compound & space group & method & magnetization M [μB/atom] & experimental value \\
\hline
Hg2CuTi-type CrFe$_2$Ga & - & r²SCAN & 0.5 & CrFe2Ga (L2_1, Fm-3m): saturation moment per atom = 0.65 μB \\
GeNi$_6$Te$_2$ & I4mm & r²SCAN & 0.0 & - \\
RbFeF4 & Pbcm & r²SCAN+U & 0.0 & - \\
ScZn & Pnma & r²SCAN & 0.1 & - \\
Cl$_6$FeRbRu & C2 & r²SCAN+U+rVV10 & 0.6 & - \\
H$_4$LaN$_{12}$P$_6$ & Aem2 & r²SCAN & 0.0 & - \\
Be$_2$Mn & P6$_3$/mmc & r²SCAN & 0.0 & - \\
GeNbTi & P4/nmm & r²SCAN & 0.0 & - \\
IrMgNa$_2$O$_4$ & P2/m & r²SCAN & 0.1 & - \\
Ag$_2$Cs$_3$F$_9$Hg & P-3m1 & r²SCAN & 0.0 & - \\
Cl$_8$CsSn$_2$Ti & P-1 & r²SCAN+U+rVV10 & 0.1 & - \\
Pd2PtAu2 & R-3m & r²SCAN & 0.0 & - \\
FeSb2O3Br2 & P-1 & r²SCAN+U+rVV10 & 0.0 & - \\
TlNpTaO6 & Imma & r²SCAN+U & 0.0 & - \\
FeRh12Ir3 & P4/mmm & r²SCAN & 0.0 & - \\
NaNpO$_8$W$_2$ & I-4 & r²SCAN+U & 0.3 & - \\
MnPt$_2$Zn$_2$ & Cmmm & r²SCAN & 0.0 & - \\
CoGa$_5$Gd & P4/mmm & r²SCAN & 0.0 & - \\
CrMg$_3$N$_8$Ta$_3$ & R-3m & r²SCAN & 0.0 & - \\
Br$_{15}$CPa$_6$ & Im-3m & r²SCAN+rVV10 & 0.1 & - \\
F$_6$SnTlV & P1 & r²SCAN+U & 0.2 & - \\
Al$_7$Bi$_4$CrO$_{18}$ & P2 & r²SCAN+U & 0.1 & - \\
Cr$_5$Rh$_6$Si & Immm & r²SCAN & 0.0 & - \\
Ca$_5$Ga$_2$Zn & I4/mcm & r²SCAN & 0.1 & - \\